With HSE06, we obtain for Pt on Ga's site in wurtzite GaN (space group P63mc) (charge -1, spin 1, about C3v symmetry, nucleus: Ga with 4 N at 1.91 to 1.97 Å, 3.18 Å from the atom with the most spin, mean of 6 alike) an e²qQ/h for ⁶⁹Ga of -12.6 MHz, a quadrupolar asymmetry parameter η$_{Q}$ of 0.35, an atomic spin population (Voronoi partitioning) of 0.009 electrons, an integrated s spin density inside the atomic PAW sphere of -0.001 electrons, a N$_{p}$↑ − N$_{p}$↓ in the atom's PAW sphere of -0.002 electrons and an atomic d spin population ρ$_{d}$ (PAW sphere) of 0.005 electrons.
Calculations on Sn on Ga's site next to a vacancy of Ga in beta-Ga2O3 (space group C2/m) (charge -1, spin 1/2, on the Ga site with 4 O at a mean 1.84 Å and the Ga site with 4 O at a mean 1.84 Å, about Cs symmetry, nucleus: Ga with 6 O at 1.93 to 2.11 Å, 1.99 Å from the atom with the most spin, mean of 2 alike) with DD-PBE0 on HSE06 geometries (remark: this charge is never the stable one) yield an e²qQ/h for ⁶⁹Ga of 10.6 MHz and an atomic spin population (Voronoi partitioning) of -0.007 electrons.